1. amorphous InGaZnO_x (In/Ga/Zn molar ratio 3/2/1), O atom (bonded to 2 In and 2 Ga; 3.98 Å from the defect) at interstitial H (charge -1; as H on metal; nearest metals Ga at 1.7 Å, In at 2.1 Å, In at 2.1 Å, In at 2.9 Å and Ga at 3.2 Å): r2SCAN (remark: such values missed their lab check; a learned potential made the glass; usually not the lowest form at this charge) ¹⁷O quadrupolar coupling constant C_Q -3.27 MHz, quadrupolar asymmetry 0.26
2. amorphous In-Ga-Zn oxide (In:Ga:Zn = 1:4:1), O atom (bonded to 1 In, 2 Ga and 1 Zn; 3.25 Å from the defect) at an O vacancy holding one H (charge -1; as H on metal; the missing O was bonded to 3 Ga; nearest metals Ga at 1.5 Å, Ga at 2.1 Å, Ga at 2.4 Å, Ga at 3.7 Å and Ga at 3.8 Å): r2SCAN (remark: such values missed their lab check; a learned potential made the glass; metals trap two of the electrons, and in HSE06 such forms are almost never as stable as charge +1) ¹⁷O quadrupolar coupling constant C_Q 3.11 MHz, quadrupolar asymmetry 0.22
3. amorphous Ga-Zn oxide (Ga:Zn = 1:2), O atom (bonded to 1 Ga and 3 Zn; 3.95 Å from the defect) at interstitial H (charge +1; as a hydroxyl; nearest metals Zn at 2.2 Å, Ga at 2.5 Å, Zn at 2.5 Å, Zn at 2.9 Å and Ga at 3.0 Å): LAK on r2SCAN geometries (remark: such values missed their lab check; a learned potential made the glass) ¹⁷O quadrupolar coupling constant C_Q -3.46 MHz
4. amorphous In-Ga-O with In:Ga = 2:1, O atom (bonded to 2 In and 1 Ga; 2.45 Å from the defect) at an O vacancy holding two H (charge +2; as one H on metal and a hydroxyl; the missing O was bonded to 4 In; nearest metals In at 2.1 Å, In at 2.2 Å, In at 2.5 Å, In at 2.6 Å and Ga at 3.6 Å): r2SCAN (remark: such values missed their lab check; a learned potential made the glass) ¹⁷O quadrupolar coupling constant C_Q 4.17 MHz, quadrupolar asymmetry 0.79